DFT results

crystal  symmetry  system  theory  result  measured
antifluorite K2Te  -  -  PBEsol  mass per unit volume 2.607 g/cm^3; mean nearest-neighbor separation 3.492 Å; unit-cell parameter a 8.064 Å; average distance from the K site to its 4 nearest neighbors 3.492 Å  density = 2.51 g/cm³ (fluorite, X-ray), a = 8.168 Å (antifluorite)
rocksalt YSe  Fm-3m, no. 225  (001) in-plane biaxial strain of -1%  PBEsol  mass per unit volume 6.170 g/cm^3; mean nearest-neighbor separation 2.816 Å; minimum first-shell coordination distance d_min of Se 2.816 Å; longest Se bond length in the first coordination shell 2.849 Å; out-of-plane strain normal to (001) 0.145 %  -
rock-salt SrSe  Fm-3m  -1.6% uniaxial strain along [110]  PBEsol  mass per unit volume 4.688 g/cm^3; mean nearest-neighbor separation 3.085 Å; minimum first-shell coordination distance d_min of Sr 3.085 Å; longest Sr bond length in the first coordination shell 3.101 Å; mean ε_trans 0.435 %  unstrained SrSe (Fm-3m): density = 4.544 g/cm³
Mg2AgPdSb2  P-4m2, no. 115  -  PBEsol  mass per unit volume 6.531 g/cm^3; mean nearest-neighbor separation 2.729 Å; mean nearest-neighbour (NN) distance of palladium for a coordination number of 8 2.719 Å; mean nearest-neighbour (NN) distance of silver for a coordination number of 8 2.792 Å  -
MoV2  Fd-3m, no. 227  -  PBEsol  mass per unit volume 7.896 g/cm^3; mean nearest-neighbor separation 2.591 Å; unit-cell parameter a 6.930 Å; average distance from the Mo site to its 16 nearest neighbors 2.905 Å  -
fluorite CdF2  -  (001) in-plane biaxial strain of +0.8%  r2SCAN  mass per unit volume 6.271 g/cm^3; mean nearest-neighbor separation 2.347 Å; minimum first-shell coordination distance d_min of F 2.347 Å; longest F bond length in the first coordination shell 2.347 Å; out-of-plane strain normal to (001) -0.627 %  unstrained CdF2 (Fm-3m): density = 6.33 g/cm³ (298 K)
A15 V3Si  Pm-3n  -  PBEsol  mass per unit volume 5.978 g/cm^3; mean nearest-neighbor separation 2.393 Å; unit-cell parameter a 4.649 Å; average distance from the Si site to its 12 nearest neighbors 2.599 Å  density = 5.74 g/cm³ (specific gravity), a = 4.72 Å (A15, with 1.3% Fe, Mn)
Li3Au  Fm-3m  +1.5% uniaxial strain along [001]  r2SCAN  mass per unit volume 5.900 g/cm^3; mean nearest-neighbor separation 2.710 Å; minimum first-shell coordination distance d_min of Li 2.710 Å; longest Li bond length in the first coordination shell 2.710 Å; mean ε_trans -0.687 %  -
CaCSe3  R-3c, no. 167  -  PBEsol  mass per unit volume 3.729 g/cm^3; mean nearest-neighbor separation 2.069 Å; unit-cell parameter a 6.465 Å; lattice parameter c 21.33 Å; mean distance between the Se site and its first-shell neighbors 1.855 Å  -
cubic KTaO3  -  -  PBEsol  mass per unit volume 7.004 g/cm^3; mean nearest-neighbor separation 2.161 Å; unit-cell parameter a 3.991 Å; average distance from the Ta site to its 6 nearest neighbors 1.995 Å  density = 7.013 g/cm³ (perovskite type, X-ray cell volume), a = 3.989 Å (single crystal)
MgO  -  (110) in-plane biaxial strain of -1%  PBEsol  mass per unit volume 3.645 g/cm^3; mean nearest-neighbor separation 2.084 Å; minimum first-shell coordination distance d_min of Mg 2.084 Å; longest Mg bond length in the first coordination shell 2.099 Å; out-of-plane strain normal to (110) 0.437 %  unstrained MgO (periclase, Fm-3m): density = 3.6 g/cm³ (specific gravity)
ZrTaC2  P4/mmm, no. 123  SL with (m, n) = (1, 1)  PBEsol  mass per unit volume 10.49 g/cm^3; mean nearest-neighbor separation 2.264 Å; unit-cell parameter a 3.219 Å; lattice parameter c 4.527 Å; mean nearest-neighbour (NN) distance of zirconium for a coordination number of 6 2.272 Å; mean nearest-neighbour (NN) distance of tantalum for a coordination number of 6 2.272 Å  -
AgCuSn2  Pmm2, no. 25  -  PBEsol  mass per unit volume 8.108 g/cm^3; mean nearest-neighbor separation 2.733 Å; unit-cell parameter a 3.188 Å; cell length b 4.228 Å; lattice parameter c 6.214 Å; average distance from the Sn site to its 12 nearest neighbors 3.169 Å  -
TiRhAl2  P3m1, no. 156  -  PBEsol  mass per unit volume 5.601 g/cm^3; mean nearest-neighbor separation 2.621 Å; unit-cell parameter a 2.886 Å; lattice parameter c 8.416 Å; average distance from the Rh site to its 12 nearest neighbors 2.733 Å  -
In  Cmce, no. 64  -  PBEsol  mass per unit volume 6.730 g/cm^3; mean nearest-neighbor separation 2.840 Å; unit-cell parameter a 5.165 Å; cell length b 8.699 Å; lattice parameter c 5.044 Å; average distance from the In site to its 7 nearest neighbors 3.051 Å  In (distorted ccp, I4/mmm): density = 7.31 g/cm³
NbW  Pm-3m  -  PBEsol  mass per unit volume 13.95 g/cm^3; mean nearest-neighbor separation 2.776 Å; mean nearest-neighbour (NN) distance of niobium for a coordination number of 8 2.776 Å; mean nearest-neighbour (NN) distance of tungsten for a coordination number of 8 2.776 Å  -
TiVSi2  P4/mmm, no. 123  -  PBEsol  mass per unit volume 4.289 g/cm^3; mean nearest-neighbor separation 2.463 Å; unit-cell parameter a 3.490 Å; lattice parameter c 4.927 Å; average distance from the Si site to its 6 nearest neighbors 2.466 Å  -
MoB  P-6m2  -  PBEsol  mass per unit volume 7.958 g/cm^3; mean nearest-neighbor separation 2.258 Å; unit-cell parameter a 2.938 Å; lattice parameter c 2.979 Å; average distance from the B site to its 6 nearest neighbors 2.258 Å  MoB (phase not stated): density = 8.65 g/cm³ (293 K)
KTaS3  Pm-3m, no. 221  -  PBEsol  mass per unit volume 4.718 g/cm^3; mean nearest-neighbor separation 2.604 Å; unit-cell parameter a 4.810 Å; average distance from the S site to its 2 nearest neighbors 2.405 Å  -
ordered NaI0.5Cl0.5  P4/mmm, no. 123  -  PBEsol  mass per unit volume 3.071 g/cm^3; mean nearest-neighbor separation 3.030 Å; mean nearest-neighbour (NN) distance of chlorine for a coordination number of 6 3.042 Å; mean nearest-neighbour (NN) distance of iodine for a coordination number of 6 3.042 Å  -
Mg3BiAs  C2/m, no. 12  -  PBEsol  mass per unit volume 4.859 g/cm^3; mean nearest-neighbor separation 2.739 Å; unit-cell parameter a 15.90 Å; cell length b 4.501 Å; lattice parameter c 7.693 Å; angle β between the conventional lattice vectors a and c 117.6 deg  -
CaAg  P4/mmm, no. 123  -  PBEsol  mass per unit volume 5.104 g/cm^3; mean nearest-neighbor separation 3.150 Å; mean nearest-neighbour (NN) distance of calcium for a coordination number of 12 3.312 Å; mean nearest-neighbour (NN) distance of silver for a coordination number of 12 3.312 Å  -
Mg2GeO4  Fd-3m, no. 227  (001) in-plane biaxial strain of +0.75%  PBEsol  mass per unit volume 4.328 g/cm^3; mean nearest-neighbor separation 1.869 Å; minimum first-shell coordination distance d_min of Mg 2.059 Å; longest Mg bond length in the first coordination shell 2.078 Å; out-of-plane strain normal to (001) -0.619 %  unstrained Mg2GeO4 (spinel, Fd-3m): density = 4.389 g/cm³ (single crystal, 298 K)
Mo3Ir  P-6m2, no. 187  -  PBEsol  mass per unit volume 13.21 g/cm^3; mean nearest-neighbor separation 2.727 Å; unit-cell parameter a 2.746 Å; lattice parameter c 9.240 Å; average distance from the Mo site to its 12 nearest neighbors 2.787 Å  -
WN  P63/mmc  -  PBEsol  mass per unit volume 16.29 g/cm^3; mean nearest-neighbor separation 2.177 Å; unit-cell parameter a 2.878 Å; lattice parameter c 5.624 Å; average distance from the W site to its 6 nearest neighbors 2.177 Å  WN (phase not stated): density = 15.94 g/cm³
cubic Rb2S  -  +1.5% [001] uniaxial strain  r2SCAN  mass per unit volume 2.851 g/cm^3; mean nearest-neighbor separation 3.374 Å; minimum first-shell coordination distance d_min of S 3.374 Å; longest S bond length in the first coordination shell 3.374 Å; mean ε_trans -0.407 %  unstrained Rb2S (Fm-3m): density = 2912 kg/m³ (298 K)
HfMoSi  P3m1, no. 156  -  PBEsol  mass per unit volume 9.673 g/cm^3; mean nearest-neighbor separation 2.528 Å; unit-cell parameter a 3.287 Å; lattice parameter c 5.551 Å; average distance from the Si site to its 6 nearest neighbors 2.567 Å  -
Ga3Ni2  P-3m1, no. 164  -  PBEsol  mass per unit volume 8.037 g/cm^3; mean nearest-neighbor separation 2.416 Å; unit-cell parameter a 4.003 Å; lattice parameter c 4.863 Å; mean distance between the Ga site and its first-shell neighbors 2.605 Å  a = 4.05, c = 4.89 Å (D5_13)
Sc2C  P-3m1, no. 164  -  PBEsol  mass per unit volume 3.216 g/cm^3; mean nearest-neighbor separation 2.257 Å; unit-cell parameter a 3.287 Å; lattice parameter c 5.623 Å; average distance from the Sc site to its 3 nearest neighbors 2.257 Å  -
ordered Rb0.75K0.25F  Pm-3m, no. 221  -  PBEsol  mass per unit volume 3.628 g/cm^3; mean nearest-neighbor separation 2.770 Å; unit-cell parameter a 5.540 Å; mean nearest-neighbour (NN) distance of potassium for a coordination number of 6 2.770 Å; mean nearest-neighbour (NN) distance of rubidium for a coordination number of 6 2.770 Å  -
SbAl  Pmmn, no. 59  -  PBEsol  mass per unit volume 5.302 g/cm^3; mean nearest-neighbor separation 2.786 Å; unit-cell parameter a 3.779 Å; cell length b 3.852 Å; lattice parameter c 6.401 Å; average distance from the Sb site to its 12 nearest neighbors 3.384 Å  SbAl (F-43m): density = 4.26 g/cm³ (300 K)
Ir  -  -  PBEsol  mass per unit volume 22.72 g/cm^3; mean nearest-neighbor separation 2.708 Å; unit-cell parameter a 3.830 Å; average distance from the Ir site to its 12 nearest neighbors 2.708 Å  density = 22.4 g/cm³ (from specific gravity), a = 3.831 Å (fcc, 293 K)